DFT results

orthorhombic TaScO₃F₂ (Pba2)
functional: G0W0 with the Bethe-Salpeter equation (from r²SCAN)
G0W0-BSE energy of the first direct exciton: 4.63 eV
computed binding energy of the exciton associated with the optical gap: 0.94 eV

orthorhombic NbCsO₂F₂ (Amm2)
functional: G0W0 with the Bethe-Salpeter equation (from r²SCAN)
G0W0-BSE energy of the first direct exciton: 4.20 eV
computed binding energy of the exciton associated with the optical gap: 1.64 eV

AlSbO3 (R-3)
functional: G0W0 with the Bethe-Salpeter equation (from r²SCAN)
G0W0-BSE energy of the first direct exciton: 5.10 eV
computed binding energy of the exciton associated with the optical gap: 0.71 eV

NaLiSi2C4 (P3m1)
functional: G0W0 with the Wannier-Mott model (from r²SCAN)
G0W0-BSE energy of the first direct exciton: 2.69 eV

LiBiF4 (I41/a)
functional: G0W0 with the Bethe-Salpeter equation (from r²SCAN)
G0W0-BSE energy of the first direct exciton: 6.78 eV
computed binding energy of the exciton associated with the optical gap: 1.38 eV

LiPb2Br5 (C2/c)
functional: G0W0 with the Bethe-Salpeter equation (from r²SCAN)
G0W0-BSE energy of the first direct exciton: 4.36 eV
computed binding energy of the exciton associated with the optical gap: 0.31 eV

rhombohedral BaTiO3 (R3m)
functional: G0W0 with the Bethe-Salpeter equation (from r²SCAN)
G0W0-BSE energy of the first direct exciton: 4.22 eV
computed binding energy of the exciton associated with the optical gap: 0.43 eV

monoclinic SnMgNa₂S₄ (P2/m)
functional: G0W0 with the Wannier-Mott model (from r²SCAN)
G0W0-BSE energy of the first direct exciton: 2.30 eV

monoclinic NaSbS2 (C2/c)
functional: G0W0 with the Wannier-Mott model (from r²SCAN)
G0W0-BSE energy of the first direct exciton: 1.77 eV

tetragonal HgNa₂SiS₄ (I4̄)
functional: G0W0 with the Bethe-Salpeter equation (from r²SCAN)
G0W0-BSE energy of the first direct exciton: 3.66 eV
computed binding energy of the exciton associated with the optical gap: 0.41 eV

H3AsO3 (R-3)
functional: G0W0 with the Bethe-Salpeter equation (from r²SCAN)
G0W0-BSE energy of the first direct exciton: 5.91 eV
computed binding energy of the exciton associated with the optical gap: 1.21 eV

β-CaB₄O₇
functional: G0W0 with the Bethe-Salpeter equation (from r²SCAN)
G0W0-BSE energy of the first direct exciton: 9.74 eV
computed binding energy of the exciton associated with the optical gap: 1.29 eV

cubic NbBa₂TlO₆ (Fm3̄m)
functional: G0W0 with the Wannier-Mott model (from r²SCAN)
G0W0-BSE energy of the first direct exciton: 4.01 eV

cubic perovskite CaRbF₃
functional: G0W0 with the Bethe-Salpeter equation (from r²SCAN)
G0W0-BSE energy of the first direct exciton: 9.91 eV
computed binding energy of the exciton associated with the optical gap: 1.34 eV

tetragonal AlInHgS₄ (I4̄)
functional: G0W0 with the Wannier-Mott model (from r²SCAN)
G0W0-BSE energy of the first direct exciton: 2.89 eV

rhombohedral Ca₂LiIO₆ (R3̄)
functional: G0W0 with the Bethe-Salpeter equation (from r²SCAN)
G0W0-BSE energy of the first direct exciton: 4.74 eV
computed binding energy of the exciton associated with the optical gap: 1.35 eV